α-cristobalite SiO<sub>2</sub>(101) with a single-silanol density of 4.9 nm⁻², band of the O-H stretch of weakly hydrogen-bonded OH bonded to Si (one mode per cell) at the reacting site before the step O-Ru(C5H5)* + H2O + H2O → O-Ru(OH)* + CpH + H2O (earlier: RuCp2 binds at O-H and loses Cp as CpH), 1.6 nm² supercell
functional: r2SCAN+rVV10
remark: such values missed their lab check in r2SCAN+rVV10
harmonic wavenumber: 3684 cm-1
harmonic wavenumber with D in place of H: 2683 cm-1